Calculations on CdAl4P4Te in R3m (-2% uniaxial strain along [11-20]) with DFT (r2SCAN) yield a lowest Γ-point phonon frequency excluding acoustic modes (imaginary reported as negative) of 30.81 cm⁻¹.
Experimentally, unstrained PbTiO3 (P4mm) has a thermal conductivity of 2 W/(m K) (single crystal). Calculations on tetragonal lead titanate in P4mm (+2% (100) biaxial strain) with DFT (r2SCAN) yield a lowest Γ-point phonon frequency excluding acoustic modes (imaginary reported as negative) of 96.73 cm⁻¹, an average κL at 300 K of 5.048 W/m·K, a κ_lat ⊥ c at 300 K of 5.896 W/m·K, a lattice thermal conductivity in the c direction at 300 K of 3.352 W/m·K and a Tr(κL)/3 at 300 K with zero isotopic mass variance of 5.060 W/m·K.
With DFT (PBEsol), we obtain for AlLa3O in Pm-3m a lowest Γ-point phonon frequency excluding acoustic modes (imaginary reported as negative) of 88.59 cm⁻¹.
With r2SCAN+D3(BJ), we obtain for ReWSe3Te in P3m1 a lowest Γ-point phonon frequency excluding acoustic modes (imaginary reported as negative) of 21.02 cm⁻¹.
Calculations on TaNb2W2V in Cmmm with PET-OMAD-S (machine-learned potential) yield a lowest Γ-point phonon frequency excluding acoustic modes (imaginary reported as negative) of 51.96 cm⁻¹.
Calculations on AlIrOsTi in F-43m with DFT (PBEsol) yield a lowest Γ-point phonon frequency excluding acoustic modes (imaginary reported as negative) of 190.0 cm⁻¹.
Calculations on MgCd2HgSeTe3 in Cm with DFT (PBEsol) yield a lowest Γ-point phonon frequency excluding acoustic modes (imaginary reported as negative) of 24.20 cm⁻¹.
Calculations on ordered Cd0.6Zn0.4Te in Imm2 with Stillinger-Weber (force field) yield a lowest Γ-point phonon frequency excluding acoustic modes (imaginary reported as negative) of 46.10 cm⁻¹.
Calculations on VTeCl in C2/m with r2SCAN+D3(BJ) yield a lowest Γ-point phonon frequency excluding acoustic modes (imaginary reported as negative) of 85.74 cm⁻¹.
Calculations on NH4At in Imm2 (-2% biaxial strain in the (001) plane) with DFT (r2SCAN) (remark: doubtful: two programs disagree under PBEsol) yield a lowest Γ-point phonon frequency excluding acoustic modes (imaginary reported as negative) of -117.6 cm⁻¹.
With DFT (r2SCAN), we obtain for PNO in P32 a lowest Γ-point phonon frequency excluding acoustic modes (imaginary reported as negative) of 168.8 cm⁻¹, an average κL at 300 K of 17.21 W/m·K, a κ_lat ⊥ c at 300 K of 12.95 W/m·K, a lattice thermal conductivity in the c direction at 300 K of 25.73 W/m·K and a Tr(κL)/3 at 300 K with zero isotopic mass variance of 17.22 W/m·K.
Calculations on Ag2In2SeS3 in C2 (+1.5% biaxial strain in the (001) plane, other dimensions held) with DFT (r2SCAN) yield a lowest Γ-point phonon frequency excluding acoustic modes (imaginary reported as negative) of 31.79 cm⁻¹.
With hybrid DFT (HSE06), we obtain for Ti2Rh in I4/mmm (-1% biaxial strain in the (100) plane) a lowest Γ-point phonon frequency excluding acoustic modes (imaginary reported as negative) of 182.3 cm⁻¹.
Calculations on InLu3S6 in R3 (lattice fixed to that of Y3InS6) with DFT (r2SCAN) yield a lowest Γ-point phonon frequency excluding acoustic modes (imaginary reported as negative) of 66.38 cm⁻¹, a ⟨ε∞⟩ of 6.211, a long-wavelength refractive index n∞ averaged over polarisation directions of 2.492 and a signed birefringence (nε − nω) of -0.024.
With DFT (PBEsol), we obtain for ordered Ge0.5Si0.5O2 in I41md (uniaxial strain ε = +2% along [110]) a lowest Γ-point phonon frequency excluding acoustic modes (imaginary reported as negative) of 189.9 cm⁻¹, an average κL at 300 K of 27.19 W/m·K, a κ_lat ⊥ c at 300 K of 23.39 W/m·K, a lattice thermal conductivity in the c direction at 300 K of 34.79 W/m·K and a Tr(κL)/3 at 300 K with zero isotopic mass variance of 28.03 W/m·K.
Calculations on CdHgZn2Te4 in Cm (+2% uniaxial strain along [100], other dimensions held) with DFT (PBEsol) yield a lowest Γ-point phonon frequency excluding acoustic modes (imaginary reported as negative) of 26.32 cm⁻¹.
With DFT (PBEsol), we obtain for ordered Rb0.5K2.5P in P3m1 (+1.5% (0001) biaxial strain, out-of-plane dimension fixed) a lowest Γ-point phonon frequency excluding acoustic modes (imaginary reported as negative) of 48.33 cm⁻¹.
Calculations on SrPdAuSi2 in I-4m2 (-2.4% uniaxial strain along [110]) with DFT (PBEsol) yield a lowest Γ-point phonon frequency excluding acoustic modes (imaginary reported as negative) of 59.60 cm⁻¹.
Calculations on Cu2InAlOSe3 in P1 with DFT (PBEsol) yield a lowest Γ-point phonon frequency excluding acoustic modes (imaginary reported as negative) of 43.99 cm⁻¹.
Calculations on Ga2In2S5Se in C2 with SevenNet-l3i5 (machine-learned potential) yield a lowest Γ-point phonon frequency excluding acoustic modes (imaginary reported as negative) of 30.71 cm⁻¹.
Calculations on H5NBr2 in Imm2 with r2SCAN+D3(BJ) yield a lowest Γ-point phonon frequency excluding acoustic modes (imaginary reported as negative) of 62.70 cm⁻¹.
Calculations on MoAl in Fd-3m with DFT (PBEsol) yield a lowest Γ-point phonon frequency excluding acoustic modes (imaginary reported as negative) of 191.2 cm⁻¹ and a mean free path of electrons at 300 K of 11.48 nm.
With DFT (r2SCAN), we obtain for AlInN4Y2 in I-4 a lowest Γ-point phonon frequency excluding acoustic modes (imaginary reported as negative) of 154.6 cm⁻¹.
Calculations on Y2CoPtB in P4/mmm (+3% biaxial strain in the (110) plane, other dimensions held) with DFT (PBEsol) yield a lowest Γ-point phonon frequency excluding acoustic modes (imaginary reported as negative) of -28.39 cm⁻¹.